First-principles data

At the r2SCAN meta-GGA level, CaPrNi2O6(211) surface in Pmn21 shows a surface energy of 1.34 J/m2.